Computed values

[DFT-PBEsol] trigonal C4 Pb1 Sb3 Ta2 Ti4 in P-3m1: density = 8.19 g/cm³, energy above competing phases = 20 meV/atom, states at Fermi level = 0.43 per eV per atom
[DFT-r2SCAN] monoclinic Cu4 In1 Rh4 Sn7 Zr8 in P2: density = 7.89 g/cm³, energy above competing phases = -15 meV/atom, cohesive energy = 5.17 eV/atom, states at Fermi level = 0.39 per eV per atom
[r2SCANh] trigonal Ag14 Ga6 In7 O28 Sb1 in P-3: density = 7.21 g/cm³
[DFT-r2SCAN] SrZrB2S6 in R-3: density = 2.88 g/cm³, energy above competing phases = 97 meV/atom, cohesive energy = 4.97 eV/atom
[r2SCAN+rVV10] tetragonal Ba2 K2 Te3 in P4/nmm: density = 4.21 g/cm³, energy above competing phases = 51 meV/atom, cohesive energy = 3.65 eV/atom
[DFT-PBEsol] cubic Ge1 Os4 Ti3 in Im-3m: density = 14.35 g/cm³, energy above competing phases = 18 meV/atom, states at Fermi level = 0.09 per eV per atom
[DFT-r2SCAN] Sc2MoO6 in P42/mnm: density = 4.45 g/cm³, energy above competing phases = 50 meV/atom, cohesive energy = 6.47 eV/atom
[r2SCAN+rVV10] tetragonal Cs2 I4 Pd1 in P4/mmm: density = 4.26 g/cm³, energy above competing phases = 33 meV/atom, cohesive energy = 2.80 eV/atom